First-principles data

We ran r²SCAN on Ru2 Ta1 Zr1 [P4/mmm] (under uniaxial strain of +1.2% in the [100] direction) and found that its mean atomic volume is 17 Å³/atom.
We ran SevenNet-l3i5 (machine-learned potential) on Ga1 Pd1 Sc1 [P-6m2] and found that its mean atomic volume is 18 Å³/atom.
We ran PET-OMAD-S (machine-learned potential) on double perovskite NaLa2TaO6 ((001) plane strained biaxially by -1.5%) and found that its mean atomic volume is 14 Å³/atom.
When Ni2 Pt1 Ru6 [P-3m1] is calculated with HISS, the mean atomic volume is 13 Å³/atom.